Zr3NiO (space group #63), -2% (001) biaxial strain / GGA-PBEsol / N(E) within ~0.2 eV of E_F 0.634 states/eV per atom / energy difference ΔE with respect to the unstrained lattice 13.15 meV atom⁻¹ / half-trace of the in-plane stress tensor (compression negative) -6.792 GPa